Calculated properties

| Formula | Symmetry | Theory | Average DOS within approximately ±0.4 eV of the Fermi level [states/eV per atom] |
|---|---|---|---|
| MoTi3Si4 | Cmc21 | BLYP | 0.612 |